Relaxed structures from a DFT study of an O vacancy near the interface of nitrided SiO2 on 4H-SiC(11-20)

They can include metastable forms and reference structures, such as a clean host or a free molecule. Learned potentials proposed many of the starting structures, and made any amorphous part.

A periodic cell (C68H4N12O59Si107, charge +1, net moment 1 μB), relaxed in r2SCAN:
250
Lattice="10.6618 0 0 0 10.0772 0 0.2082 1.0451 27.3764" pbc="T T T"
Si 2.631 0.17 0.607
C 2.72 2.131 0.578
Si 0.945 2.882 0.645
Si 8.01 0.407 0.729
Si 9.945 5.389 0.676
Si 6.198 7.818 0.711
C 6.3 9.692 0.701
Si 6.267 2.858 0.792
Si 4.589 5.293 0.789
Si 0.929 7.84 0.788
N 7.851 2.156 0.914
N 0.87 4.646 0.851
N 6.212 4.61 0.901
N 4.623 7.044 0.908
N 10.003 7.138 0.9
N 1.001 9.604 0.853
C 0.039 2.129 2.138
C 8.933 4.67 2.121
C 3.617 9.66 2.132
Si 0.072 0.24 2.174
Si 5.374 0.265 2.202
Si 3.581 2.746 2.213
Si 8.911 2.78 2.179
C 3.581 4.644 2.225
Si 1.816 5.274 2.204
Si 7.165 5.287 2.2
C 1.873 7.154 2.229
C 7.203 7.174 2.153
Si 3.644 7.755 2.212
Si 8.976 7.801 2.182
C 8.96 9.703 2.154
C 5.346 2.148 2.251
Si 2.718 0.219 3.713
Si 8.068 0.249 3.733
C 2.692 2.118 3.734
Si 0.918 2.752 3.725
C 0.934 4.644 3.749
Si 9.822 5.284 3.724
C 9.829 7.185 3.75
Si 6.297 7.799 3.733
C 0.937 9.687 3.742
C 6.286 9.691 3.729
C 8.063 2.152 3.753
Si 6.271 2.768 3.766
C 6.284 4.661 3.761
Si 4.494 5.275 3.765
C 4.517 7.175 3.768
Si 0.956 7.794 3.759
Si 0.06 0.239 5.282
Si 5.394 0.239 5.272
C 0.05 2.133 5.277
C 5.382 2.134 5.292
Si 3.601 2.75 5.276
Si 8.939 2.761 5.288
C 3.605 4.64 5.294
C 8.94 4.651 5.272
Si 1.828 5.272 5.283
Si 7.165 5.283 5.289
C 1.842 7.169 5.291
C 7.176 7.177 5.277
Si 3.62 7.796 5.29
Si 8.95 7.8 5.284
C 3.615 9.684 5.266
C 8.945 9.688 5.277
C 2.718 2.131 6.821
C 8.049 2.135 6.829
Si 0.942 2.755 6.814
Si 6.272 2.759 6.823
C 0.944 4.643 6.823
C 6.276 4.648 6.827
Si 4.499 5.275 6.824
Si 9.832 5.279 6.811
C 4.506 7.171 6.829
C 9.838 7.173 6.82
Si 0.952 7.795 6.819
Si 6.282 7.797 6.811
C 0.949 9.683 6.826
C 6.279 9.685 6.813
Si 2.724 10.314 6.811
Si 8.056 10.318 6.815
C 7.175 7.171 8.347
Si 8.95 7.795 8.349
Si 5.391 10.316 8.345
C 5.383 2.133 8.359
C 10.716 2.13 8.357
Si 3.608 2.755 8.358
Si 8.94 2.755 8.362
C 3.61 4.644 8.365
C 8.942 4.643 8.354
Si 1.834 5.275 8.353
Si 7.168 5.278 8.354
C 1.843 7.169 8.353
Si 3.618 7.795 8.359
C 3.614 9.684 8.357
C 8.948 9.684 8.357
Si 10.723 10.314 8.364
C 2.716 2.129 9.906
C 8.046 2.131 9.909
Si 0.936 2.75 9.892
Si 6.271 2.757 9.889
C 0.945 4.639 9.894
C 6.278 4.646 9.896
Si 4.506 5.276 9.893
Si 9.829 5.271 9.887
C 4.516 7.172 9.902
C 9.845 7.166 9.884
Si 0.961 7.79 9.883
Si 6.292 7.796 9.879
C 0.953 9.679 9.918
C 6.284 9.683 9.878
Si 2.729 10.31 9.899
Si 8.06 10.314 9.892
C 5.388 2.139 11.43
C 10.706 2.124 11.433
Si 3.601 2.757 11.435
C 3.627 4.649 11.44
C 8.931 4.635 11.437
Si 1.845 5.264 11.418
Si 7.157 5.279 11.427
C 1.858 7.169 11.411
C 7.184 7.175 11.415
Si 3.638 7.79 11.438
Si 8.97 7.795 11.413
C 8.946 9.687 11.44
Si 5.407 10.315 11.405
Si 8.922 2.742 11.452
C 3.621 9.686 11.45
Si 10.723 10.304 11.459
Si 9.862 5.281 12.931
C 9.896 7.168 12.945
C 6.301 9.683 12.95
C 2.67 2.134 13.009
C 8.021 2.12 13.045
Si 0.898 2.722 12.984
Si 6.25 2.759 12.987
C 0.949 4.621 12.968
C 6.271 4.649 13.014
Si 4.491 5.278 12.996
C 4.561 7.158 13.013
Si 1.003 7.779 12.961
Si 6.328 7.785 12.971
Si 2.716 10.325 12.987
Si 8.079 10.294 13.004
C 0.963 9.67 13.067
N 2.015 7.092 14.241
N 10.59 2.013 14.312
N 5.213 2.124 14.286
N 3.506 4.607 14.349
N 7.333 7.124 14.282
Si 3.629 2.854 14.423
Si 1.884 5.357 14.411
Si 7.273 5.359 14.438
Si 8.95 7.815 14.42
N 9.031 9.581 14.353
Si 5.353 10.43 14.368
Si 9.005 2.77 14.522
C 9.026 4.668 14.511
Si 3.593 7.801 14.466
C 3.655 9.666 14.475
Si 10.614 10.343 14.522
H 3.136 10.011 15.377
O 6.352 10.045 15.573
O 0.919 5.132 15.736
O 9.678 7.126 15.732
H 8.449 2.288 15.809
O 6.596 4.791 15.802
O 2.953 2.439 15.898
Si 9.981 5.509 15.874
O 4.179 7.279 15.897
O 0.515 9.996 16.07
Si 5.641 4.915 17.082
Si 6.454 9.93 17.146
O 9.484 5.088 17.361
Si 4.693 7.484 17.408
Si 2.775 2.573 17.459
O 7.905 9.386 17.556
O 5.853 6.404 17.701
O 5.262 8.973 17.658
Si 0.757 10.06 17.657
O 6.35 1.32 17.767
O 1.305 1.607 17.944
O 2.03 3.805 18.216
O 6.064 3.865 18.233
O 2.014 9.24 18.206
O 4.008 2.125 18.368
O 3.498 7.19 18.459
O 10.184 9.754 18.637
Si 5.601 2.395 18.666
Si 9.778 5.001 18.93
Si 8.609 9.479 19.003
Si 1.018 2.884 19.118
O 10.188 3.424 19.23
O 0.42 5.874 19.35
Si 2.797 8.344 19.331
O 8.149 8.127 19.752
O 8.557 5.51 19.86
O 8.147 10.721 19.919
O 3.953 9.197 20.051
O 6.027 2.24 20.202
O 1.685 2.339 20.435
O 1.812 7.752 20.462
Si 8.472 6.897 20.747
Si 0.694 6.638 20.767
Si 7.056 1.236 20.964
O 9.962 7.286 21.265
Si 4.517 9.739 21.465
O 6.103 10.098 21.473
O 3.698 1.029 21.692
Si 2.336 1.847 21.833
O 1.075 5.577 21.925
O 7.444 6.704 21.966
O 7.909 2.026 22.084
O 1.184 0.953 22.52
O 9.64 4.102 22.616
O 4.224 8.615 22.577
O 2.707 3.131 22.725
O 6.97 4.29 22.882
Si 8.254 3.309 23.023
Si 10.817 5.098 23.189
Si 6.828 5.865 23.245
O 5.287 6.343 23.511
Si 4.913 7.903 23.857
O 10.188 6.349 23.962
O 6.369 8.55 24.053
Si 1.001 10.819 24.121
Si 2.301 3.359 24.276
O 1.131 4.454 24.287
O 10.098 10.759 24.42
O 8.514 2.804 24.542
O 7.691 6.022 24.614
O 1.864 9.545 24.559
O 1.662 2.008 24.885
O 8.882 8.278 25.011
O 7.533 10.535 25.006
O 3.586 3.762 25.13
Si 9.099 6.679 25.098
Si 8.854 1.36 25.187
O 3.995 8.214 25.157
Si 7.421 8.944 25.192
Si 2.836 9.157 25.799
O 9.527 6.143 26.564
O 6.915 8.4 26.619
O 3.385 10.483 26.62
Si 4.045 4.001 26.655
O 9.151 1.342 26.766
O 5.596 3.478 26.84
H 0.411 3.611 26.787
O 1.887 8.345 26.821
O 4.112 5.63 26.857
H 5.966 11.085 27.189

A periodic cell (C68H4N12O59Si107), relaxed in r2SCAN:
250
Lattice="10.6618 0 0 0 10.0772 0 0.2082 1.0451 27.3764" pbc="T T T"
Si 2.635 0.184 0.601
C 2.724 2.143 0.566
Si 0.95 2.89 0.637
Si 8.02 0.409 0.727
Si 9.954 5.398 0.66
Si 6.207 7.822 0.704
C 6.307 9.696 0.7
Si 6.266 2.861 0.782
N 0.878 4.654 0.85
Si 4.59 5.298 0.78
Si 0.937 7.853 0.773
N 7.852 2.159 0.909
N 6.213 4.614 0.897
N 4.63 7.049 0.904
N 10.01 7.146 0.895
N 1.007 9.616 0.856
C 0.042 2.136 2.134
C 8.937 4.677 2.11
C 3.62 9.668 2.129
Si 0.077 0.247 2.175
Si 5.379 0.27 2.2
C 5.349 2.154 2.246
Si 3.584 2.753 2.206
Si 8.913 2.786 2.174
C 3.584 4.651 2.222
Si 1.82 5.282 2.203
Si 7.167 5.292 2.195
C 1.876 7.162 2.221
C 7.207 7.179 2.152
Si 3.649 7.762 2.207
Si 8.982 7.806 2.18
C 8.964 9.708 2.159
Si 2.722 0.226 3.715
Si 8.072 0.255 3.736
C 2.696 2.125 3.731
Si 0.92 2.759 3.726
C 0.936 4.652 3.75
Si 9.824 5.29 3.721
C 9.832 7.191 3.75
Si 6.3 7.805 3.733
C 0.941 9.694 3.745
C 6.288 9.698 3.731
C 8.066 2.159 3.751
Si 6.273 2.773 3.764
C 6.287 4.668 3.759
Si 4.496 5.281 3.764
C 4.518 7.183 3.768
Si 0.96 7.801 3.758
Si 0.063 0.245 5.289
Si 5.396 0.245 5.276
C 0.053 2.139 5.281
C 5.383 2.14 5.291
Si 3.601 2.756 5.281
Si 8.941 2.767 5.291
C 3.605 4.646 5.294
C 8.941 4.657 5.271
Si 1.828 5.278 5.29
Si 7.166 5.289 5.29
C 1.843 7.176 5.294
C 7.176 7.183 5.277
Si 3.622 7.802 5.294
Si 8.951 7.806 5.287
C 3.616 9.691 5.271
C 8.947 9.694 5.281
C 2.719 2.137 6.829
C 8.051 2.142 6.831
Si 0.943 2.76 6.825
Si 6.272 2.765 6.827
C 0.944 4.65 6.831
C 6.275 4.654 6.827
Si 4.497 5.28 6.83
Si 9.832 5.285 6.816
C 4.504 7.178 6.834
C 9.838 7.179 6.825
Si 0.953 7.8 6.831
Si 6.282 7.804 6.816
C 0.95 9.69 6.835
C 6.279 9.692 6.819
Si 2.725 10.32 6.824
Si 8.057 10.324 6.823
C 7.173 7.178 8.349
C 5.383 2.139 8.36
C 10.718 2.136 8.369
Si 3.606 2.76 8.377
Si 8.94 2.76 8.371
C 3.607 4.649 8.367
C 8.941 4.65 8.357
Si 1.832 5.28 8.371
Si 7.166 5.285 8.358
C 1.841 7.175 8.367
Si 3.617 7.801 8.372
Si 8.95 7.801 8.36
C 3.612 9.691 8.371
C 8.947 9.69 8.364
Si 0.063 10.319 8.381
Si 5.39 10.323 8.358
C 2.716 2.135 9.929
C 8.047 2.137 9.913
Si 0.938 2.754 9.917
Si 6.267 2.762 9.896
C 0.941 4.644 9.914
C 6.273 4.652 9.894
Si 4.497 5.28 9.903
Si 9.828 5.276 9.896
C 4.51 7.179 9.911
C 9.843 7.172 9.894
Si 0.961 7.794 9.909
Si 6.287 7.804 9.885
C 0.952 9.684 9.935
C 6.281 9.691 9.892
Si 2.728 10.318 9.926
Si 8.06 10.32 9.904
C 5.382 2.145 11.425
C 3.618 4.65 11.439
C 8.927 4.643 11.439
Si 7.149 5.288 11.423
C 1.853 7.172 11.442
C 7.182 7.185 11.413
Si 8.972 7.803 11.428
C 8.946 9.693 11.447
Si 5.398 10.324 11.429
C 10.714 2.13 11.459
Si 8.927 2.746 11.463
Si 3.591 2.756 11.486
Si 1.841 5.264 11.453
Si 3.631 7.801 11.459
C 3.613 9.696 11.476
Si 10.729 10.307 11.491
Si 9.868 5.285 12.932
C 8.016 2.127 13.034
Si 0.908 2.712 13.036
Si 6.239 2.76 12.983
C 0.941 4.623 13.012
C 6.246 4.654 12.994
Si 4.459 5.289 13.002
C 4.55 7.169 13.007
C 9.899 7.173 12.971
Si 1.017 7.785 13.012
Si 6.305 7.804 12.961
C 6.293 9.695 12.975
Si 2.723 10.326 13.05
Si 8.066 10.303 13.007
C 2.682 2.137 13.086
C 0.961 9.671 13.098
N 7.314 7.133 14.25
N 10.57 1.996 14.339
N 5.232 2.14 14.262
N 3.479 4.639 14.316
N 2.025 7.095 14.306
N 9.002 9.589 14.346
Si 7.255 5.373 14.367
Si 8.911 7.842 14.413
Si 5.355 10.462 14.415
Si 8.99 2.754 14.517
C 8.992 4.662 14.477
Si 1.863 5.363 14.487
Si 3.641 7.771 14.526
C 3.672 9.649 14.533
Si 3.653 2.886 14.564
Si 10.604 10.319 14.575
H 3.162 10.018 15.435
O 6.341 10.159 15.648
H 8.403 2.315 15.805
O 6.646 4.852 15.783
O 0.775 5.187 15.792
Si 9.847 5.536 15.844
O 9.553 7.139 15.769
O 4.371 7.148 15.853
O 3.216 2.632 16.094
O 0.44 9.843 16.072
Si 6.362 9.95 17.225
Si 6.984 5.058 17.317
Si 3.413 3.883 17.374
O 8.91 5.18 17.36
Si 4.863 7.257 17.39
O 5.335 8.788 17.615
O 7.866 9.534 17.602
Si 0.639 9.896 17.7
O 6.202 6.367 17.798
O 6.007 1.231 17.972
O 0.649 1.367 18.101
O 1.875 3.721 18.066
O 2.025 9.157 18.118
O 6.837 3.74 18.164
O 3.633 7.077 18.43
O 4.262 3.025 18.615
O 10.145 9.182 18.615
Si 5.784 2.613 18.751
Si 0.968 2.726 18.895
Si 9.635 4.956 18.935
Si 8.586 9.36 19.027
O 10.143 3.454 19.091
O 0.207 5.979 19.131
Si 2.85 8.266 19.204
O 7.916 8.052 19.733
O 8.455 5.457 19.925
O 3.971 9.118 19.987
O 8.3 10.625 20.006
O 1.625 2.371 20.328
O 6.325 2.405 20.257
O 1.827 7.652 20.31
Si 0.604 6.66 20.577
Si 8.392 6.896 20.747
Si 7.171 1.228 20.967
O 9.904 7.351 21.14
Si 4.518 9.751 21.361
O 6.097 10.144 21.367
O 3.662 1.02 21.544
Si 2.314 1.878 21.68
O 0.932 5.56 21.724
O 7.45 6.689 22.029
O 7.966 1.933 22.196
O 1.189 0.997 22.462
O 4.268 8.66 22.535
O 2.758 3.118 22.633
O 9.63 4.058 22.617
O 6.97 4.26 22.927
Si 8.259 3.273 23.06
Si 10.804 5.104 23.075
Si 6.819 5.838 23.281
O 5.286 6.361 23.529
Si 4.925 7.94 23.82
O 10.158 6.333 23.888
O 6.386 8.571 24.048
O 1.215 4.542 24.133
Si 1.019 10.88 24.056
Si 2.341 3.398 24.165
O 10.125 10.782 24.414
O 1.882 9.613 24.53
O 8.528 2.823 24.602
O 7.682 6.011 24.652
O 1.652 2.087 24.815
O 8.898 8.266 24.996
O 7.566 10.533 25.03
O 3.593 3.784 25.091
Si 9.113 6.664 25.066
O 3.999 8.259 25.122
Si 8.886 1.365 25.199
Si 7.443 8.942 25.186
Si 2.839 9.198 25.765
O 9.574 6.148 26.535
Si 4.041 4.01 26.622
O 6.936 8.4 26.619
O 3.389 10.512 26.611
O 9.182 1.333 26.783
O 5.593 3.486 26.83
H 0.416 3.628 26.777
O 4.112 5.638 26.848
O 1.891 8.382 26.795
H 5.976 11.09 27.186

A periodic cell (C68H4N12O59Si107, charge +2), relaxed in r2SCAN:
250
Lattice="10.6618 0 0 0 10.0772 0 0.2082 1.0451 27.3764" pbc="T T T"
Si 2.63 0.186 0.614
C 2.722 2.145 0.58
Si 0.947 2.895 0.646
Si 8.014 0.423 0.725
Si 9.945 5.402 0.68
Si 6.201 7.831 0.71
C 6.304 9.704 0.702
Si 6.268 2.87 0.795
Si 4.59 5.304 0.789
Si 0.932 7.851 0.796
N 7.853 2.17 0.918
N 6.212 4.622 0.904
N 0.871 4.658 0.853
N 4.626 7.055 0.907
N 10.006 7.15 0.903
N 1.002 9.615 0.859
C 0.041 2.139 2.14
C 8.934 4.68 2.125
C 3.619 9.67 2.135
Si 0.073 0.251 2.177
Si 5.377 0.275 2.205
Si 3.584 2.757 2.216
Si 8.913 2.791 2.182
C 3.582 4.654 2.228
Si 1.818 5.284 2.206
Si 7.166 5.297 2.202
C 1.875 7.164 2.236
C 7.204 7.184 2.154
Si 3.647 7.765 2.213
Si 8.977 7.812 2.184
C 8.962 9.714 2.153
C 5.348 2.158 2.256
Si 2.72 0.227 3.717
Si 8.07 0.258 3.734
C 2.695 2.126 3.739
Si 0.92 2.761 3.727
Si 9.823 5.293 3.725
Si 6.299 7.808 3.734
C 0.939 9.696 3.747
C 6.288 9.7 3.736
C 8.066 2.16 3.758
Si 6.274 2.776 3.77
C 0.935 4.653 3.753
C 6.286 4.67 3.766
Si 4.496 5.284 3.767
C 4.519 7.184 3.771
C 9.831 7.194 3.753
Si 0.958 7.803 3.762
Si 0.062 0.246 5.285
Si 5.397 0.245 5.277
C 0.053 2.139 5.283
C 5.385 2.14 5.301
Si 3.604 2.756 5.28
Si 8.942 2.768 5.291
C 3.607 4.646 5.299
C 8.941 4.657 5.277
Si 1.83 5.279 5.285
Si 7.167 5.29 5.291
C 1.844 7.176 5.296
C 7.177 7.184 5.282
Si 3.622 7.802 5.291
Si 8.951 7.807 5.285
C 3.617 9.691 5.273
C 8.947 9.695 5.282
C 2.721 2.135 6.83
C 8.052 2.14 6.837
Si 0.945 2.76 6.816
Si 6.275 2.763 6.829
C 0.946 4.648 6.829
C 6.278 4.652 6.835
Si 4.502 5.28 6.827
Si 9.835 5.284 6.811
C 4.508 7.175 6.834
C 9.84 7.178 6.824
Si 0.954 7.8 6.82
Si 6.283 7.802 6.813
C 0.951 9.688 6.834
C 6.281 9.69 6.826
Si 2.726 10.319 6.815
Si 8.058 10.323 6.818
Si 8.952 7.799 8.348
C 5.387 2.135 8.375
C 10.719 2.132 8.366
Si 3.611 2.757 8.363
Si 8.943 2.758 8.365
C 3.614 4.646 8.374
C 8.946 4.646 8.359
Si 1.838 5.277 8.354
Si 7.172 5.282 8.356
C 1.846 7.171 8.357
C 7.177 7.175 8.354
Si 3.62 7.797 8.359
C 3.616 9.686 8.368
C 8.948 9.687 8.367
Si 0.063 10.317 8.367
Si 5.392 10.319 8.357
C 2.721 2.129 9.92
C 8.049 2.132 9.919
Si 0.941 2.75 9.895
Si 6.275 2.756 9.9
C 0.95 4.639 9.902
C 6.282 4.644 9.907
Si 4.51 5.276 9.896
Si 9.836 5.273 9.883
C 4.52 7.171 9.906
C 9.847 7.168 9.888
Si 0.964 7.791 9.881
Si 6.293 7.798 9.88
C 0.955 9.68 9.928
C 6.284 9.685 9.906
Si 2.732 10.31 9.906
Si 8.06 10.316 9.898
C 10.709 2.122 11.443
Si 3.605 2.752 11.445
C 8.939 4.636 11.44
Si 1.855 5.262 11.416
Si 7.165 5.279 11.421
C 1.865 7.167 11.411
C 7.184 7.178 11.422
Si 3.643 7.787 11.434
Si 8.972 7.797 11.408
Si 5.408 10.315 11.437
C 5.392 2.138 11.458
Si 8.927 2.742 11.453
C 3.636 4.643 11.456
C 3.625 9.682 11.466
C 8.941 9.688 11.454
Si 10.721 10.302 11.463
Si 9.887 5.282 12.914
C 9.905 7.168 12.939
Si 1.005 7.776 12.949
C 2.676 2.117 13.027
Si 0.905 2.713 12.987
Si 6.254 2.74 13.011
C 0.966 4.61 12.972
C 6.279 4.64 13.037
Si 4.499 5.272 13.002
C 4.568 7.151 13.015
Si 6.33 7.796 12.97
C 6.303 9.691 13.018
Si 2.712 10.304 12.995
Si 8.084 10.297 13.017
C 8.028 2.12 13.059
C 0.958 9.665 13.076
N 2.001 7.074 14.232
N 10.602 2.014 14.331
N 5.223 2.108 14.349
N 7.36 7.144 14.267
Si 3.621 2.833 14.436
N 3.528 4.591 14.386
Si 1.886 5.345 14.414
Si 7.343 5.401 14.356
Si 8.977 7.831 14.408
N 9.032 9.591 14.373
Si 5.327 10.392 14.448
Si 9.02 2.772 14.517
C 9.051 4.674 14.498
Si 3.577 7.763 14.453
C 3.628 9.629 14.496
Si 10.622 10.342 14.534
H 3.093 9.967 15.393
O 0.924 5.129 15.749
O 9.694 7.139 15.726
H 8.451 2.321 15.815
O 6.689 4.998 15.826
O 6.11 9.936 15.79
O 2.938 2.473 15.935
Si 9.991 5.524 15.864
O 4.122 7.096 15.851
O 0.523 9.996 16.09
Si 5.91 4.437 17.008
O 9.428 5.113 17.337
Si 6.359 9.44 17.273
Si 4.517 6.988 17.385
Si 2.604 2.589 17.47
O 6.102 2.976 17.505
O 7.939 9.479 17.549
O 5.753 7.984 17.643
Si 0.749 10.079 17.677
O 4.976 5.428 17.764
O 1.174 1.661 17.953
O 1.897 3.854 18.204
O 2.073 9.371 18.241
O 5.676 10.517 18.267
O 3.82 2.185 18.426
O 3.285 7.138 18.385
Si 5.405 1.96 18.619
O 10.203 9.724 18.669
Si 9.714 5.094 18.916
Si 8.614 9.558 19.014
Si 0.897 2.961 19.151
O 10.075 3.516 19.258
O 0.352 5.968 19.321
Si 2.779 8.35 19.315
O 8.462 5.638 19.786
O 8.081 8.25 19.792
O 8.175 0.776 19.861
O 6.063 2.352 20.023
O 4.087 8.979 19.999
O 1.754 7.837 20.445
O 1.548 2.433 20.474
Si 8.414 6.989 20.748
Si 0.644 6.711 20.752
Si 7.052 1.349 20.89
O 3.602 0.983 21.345
O 9.91 7.346 21.257
Si 4.528 9.736 21.37
O 6.08 10.219 21.378
Si 2.315 1.83 21.777
O 1.04 5.629 21.876
O 7.861 2.132 22.026
O 7.395 6.763 21.957
O 1.213 0.918 22.509
O 9.606 4.165 22.585
O 4.24 8.738 22.588
O 2.82 3.032 22.714
O 6.934 4.354 22.879
Si 8.224 3.378 23.014
Si 10.814 5.124 23.16
Si 6.8 5.926 23.253
O 5.26 6.411 23.5
Si 4.914 7.976 23.856
O 10.212 6.357 23.98
O 6.387 8.586 24.041
Si 0.998 10.826 24.117
Si 2.344 3.339 24.241
O 1.172 4.429 24.174
O 10.088 10.813 24.385
O 8.493 2.839 24.514
O 7.694 6.069 24.599
O 1.831 9.544 24.58
O 1.673 2.014 24.865
O 8.897 8.308 25.005
O 7.535 10.565 24.999
O 3.595 3.775 25.123
Si 9.109 6.707 25.102
Si 8.849 1.401 25.175
O 3.998 8.266 25.153
Si 7.435 8.975 25.192
Si 2.826 9.182 25.81
O 9.523 6.163 26.566
O 6.922 8.422 26.613
O 3.378 10.51 26.619
Si 4.046 4.013 26.655
O 9.152 1.378 26.753
O 5.598 3.489 26.842
H 0.418 3.627 26.782
O 1.899 8.353 26.836
O 4.113 5.642 26.855
H 5.966 11.099 27.193

A periodic cell (C68H4N12O59Si107, charge +1, net moment 1 μB), relaxed in r2SCAN:
250
Lattice="10.6618 0 0 0 10.0772 0 0.2082 1.0451 27.3764" pbc="T T T"
Si 2.624 0.164 0.58
C 2.715 2.124 0.553
Si 0.939 2.874 0.622
Si 8.01 0.394 0.708
Si 9.938 5.38 0.666
Si 6.19 7.811 0.696
C 6.293 9.685 0.693
Si 6.26 2.848 0.774
N 0.863 4.635 0.848
Si 4.578 5.28 0.767
Si 0.923 7.836 0.751
N 0.996 9.598 0.847
N 7.844 2.143 0.906
N 6.201 4.599 0.895
N 4.616 7.031 0.902
N 9.999 7.129 0.895
C 0.03 2.121 2.126
C 8.922 4.661 2.119
C 7.192 7.165 2.149
C 3.606 9.652 2.122
Si 0.062 0.232 2.158
Si 5.364 0.258 2.186
C 5.336 2.14 2.241
Si 3.569 2.737 2.19
Si 8.9 2.771 2.166
C 3.57 4.635 2.215
Si 1.805 5.266 2.192
Si 7.152 5.279 2.189
C 1.861 7.147 2.21
Si 3.633 7.746 2.194
Si 8.967 7.793 2.169
C 8.949 9.693 2.151
Si 2.706 0.211 3.698
Si 8.055 0.241 3.721
C 2.68 2.11 3.722
C 8.05 2.143 3.746
Si 0.901 2.745 3.713
C 0.92 4.637 3.744
Si 9.803 5.275 3.717
C 9.815 7.175 3.746
Si 0.943 7.785 3.742
Si 6.284 7.791 3.722
C 0.924 9.678 3.737
C 6.271 9.683 3.724
Si 6.253 2.76 3.756
C 6.27 4.654 3.756
Si 4.476 5.267 3.754
C 4.501 7.167 3.762
Si 0.045 0.231 5.274
Si 5.378 0.232 5.264
C 5.364 2.126 5.286
C 10.695 2.124 5.272
Si 3.577 2.742 5.27
Si 8.916 2.754 5.284
C 3.587 4.632 5.288
C 8.922 4.643 5.271
Si 1.803 5.264 5.28
Si 7.141 5.276 5.285
C 1.823 7.161 5.285
C 7.156 7.169 5.275
Si 3.603 7.788 5.283
Si 8.933 7.793 5.278
C 3.596 9.677 5.264
C 8.926 9.68 5.275
C 2.696 2.123 6.82
C 8.028 2.128 6.827
Si 0.913 2.748 6.816
Si 6.244 2.753 6.823
C 0.921 4.636 6.823
C 6.254 4.641 6.825
Si 4.469 5.268 6.826
Si 9.803 5.272 6.816
C 4.482 7.163 6.831
C 9.814 7.165 6.822
Si 0.932 7.788 6.818
Si 6.262 7.792 6.811
C 0.926 9.675 6.827
C 6.256 9.678 6.814
Si 2.704 10.307 6.812
Si 8.037 10.312 6.815
C 5.358 2.127 8.355
C 10.691 2.123 8.359
Si 3.575 2.749 8.37
Si 8.908 2.749 8.371
C 3.583 4.637 8.365
C 8.915 4.637 8.36
Si 1.8 5.268 8.364
Si 7.133 5.273 8.363
C 1.815 7.162 8.356
C 7.146 7.165 8.351
Si 3.593 7.789 8.368
Si 8.926 7.789 8.358
C 3.586 9.678 8.364
C 8.92 9.677 8.36
Si 5.367 10.311 8.353
Si 10.7 10.307 8.373
C 2.687 2.124 9.918
C 8.018 2.125 9.913
Si 0.902 2.743 9.911
Si 6.236 2.752 9.897
C 0.911 4.632 9.899
C 6.246 4.641 9.897
Si 4.465 5.27 9.907
Si 9.792 5.265 9.908
C 4.482 7.166 9.911
C 9.812 7.159 9.893
Si 0.931 7.785 9.897
Si 6.262 7.792 9.893
C 0.922 9.673 9.926
C 6.253 9.678 9.888
Si 2.701 10.305 9.919
Si 8.034 10.309 9.906
C 5.354 2.134 11.424
C 10.679 2.118 11.445
C 3.585 4.643 11.444
Si 1.796 5.257 11.439
Si 7.118 5.274 11.442
C 1.819 7.162 11.418
C 7.148 7.171 11.423
Si 8.936 7.789 11.434
C 8.915 9.68 11.446
Si 5.375 10.311 11.43
Si 8.892 2.735 11.472
Si 3.562 2.751 11.471
C 8.895 4.629 11.451
Si 3.602 7.787 11.461
C 3.585 9.684 11.467
Si 10.694 10.298 11.486
C 7.993 2.116 13.044
Si 0.86 2.709 13.024
Si 6.224 2.756 12.984
C 0.894 4.612 12.981
C 6.233 4.647 13.004
Si 4.45 5.278 13.008
Si 9.8 5.272 12.976
C 4.521 7.159 13.023
C 9.851 7.159 12.961
Si 0.959 7.778 12.979
Si 6.289 7.785 12.992
C 6.268 9.68 12.971
Si 2.683 10.319 13.028
Si 8.046 10.288 13.025
C 2.64 2.13 13.056
C 0.923 9.666 13.083
N 1.972 7.089 14.233
N 10.54 1.998 14.327
N 5.203 2.122 14.255
N 3.462 4.618 14.331
N 7.286 7.121 14.292
Si 1.842 5.356 14.418
N 8.987 9.57 14.356
Si 5.326 10.437 14.406
Si 3.627 2.861 14.488
Si 7.178 5.357 14.481
Si 3.548 7.79 14.497
Si 8.902 7.807 14.45
C 3.627 9.659 14.509
Si 8.956 2.755 14.554
C 8.947 4.659 14.568
Si 10.578 10.324 14.58
H 3.114 10.017 15.414
O 6.309 10.105 15.63
O 6.286 4.88 15.74
O 0.878 5.139 15.728
O 9.625 7.109 15.747
H 8.373 2.244 15.812
Si 9.943 5.498 15.934
O 4.088 7.192 15.907
O 3.183 2.543 16.03
O 0.455 9.913 16.079
Si 5.533 4.743 17.165
Si 6.41 9.846 17.197
Si 3.521 3.401 17.41
O 9.512 5.08 17.427
Si 4.542 7.404 17.446
O 7.867 9.288 17.546
O 5.24 8.834 17.616
Si 0.605 10.076 17.711
O 5.551 6.214 17.834
O 6.307 1.15 17.965
O 0.56 1.58 18.009
O 2.08 3.745 18.086
O 6.455 3.772 18.086
O 2.018 9.513 18.263
O 3.288 7.298 18.451
O 4.225 2.478 18.572
O 10.152 9.287 18.595
Si 5.835 2.441 18.761
Si 1.094 2.776 18.953
Si 9.899 5.066 18.998
Si 8.584 9.303 18.999
O 0.413 6.151 19.297
Si 2.738 8.533 19.339
O 10.448 3.607 19.408
O 7.954 8.016 19.75
O 8.648 5.479 19.949
O 8.282 10.59 19.944
O 4.01 9.254 20.028
O 1.88 2.195 20.236
O 6.347 2.348 20.273
O 1.763 7.996 20.519
Si 0.656 6.849 20.747
Si 8.446 6.875 20.776
Si 7.237 1.194 20.985
O 9.895 7.433 21.273
Si 4.59 9.75 21.452
O 6.173 10.129 21.458
Si 2.386 1.838 21.711
O 3.759 1.007 21.79
O 1.045 5.737 21.869
O 7.448 6.649 22.018
O 8.094 1.94 22.145
O 1.195 0.994 22.435
O 4.314 8.569 22.523
O 2.704 3.156 22.603
O 9.717 4.108 22.642
O 7.034 4.22 22.916
Si 8.356 3.277 23.034
Si 0.209 5.164 23.14
Si 6.847 5.794 23.273
O 5.31 6.294 23.555
Si 4.944 7.872 23.831
O 10.202 6.36 23.973
Si 1.033 10.856 24.03
O 6.392 8.53 24.058
Si 2.345 3.391 24.16
O 1.255 4.562 24.208
O 10.147 10.727 24.417
O 1.914 9.596 24.496
O 8.598 2.798 24.575
O 7.7 5.983 24.649
O 1.657 2.069 24.791
O 8.896 8.256 25.045
O 7.572 10.522 25.013
O 3.624 3.73 25.075
Si 9.106 6.655 25.097
O 4.003 8.213 25.124
Si 8.907 1.335 25.178
Si 7.44 8.931 25.187
Si 2.843 9.168 25.742
Si 4.043 3.984 26.603
O 9.528 6.115 26.571
O 6.915 8.394 26.618
O 3.385 10.482 26.605
O 9.177 1.312 26.773
O 5.592 3.463 26.829
H 0.399 3.604 26.768
O 4.103 5.612 26.84
O 1.876 8.369 26.775
H 5.964 11.073 27.176
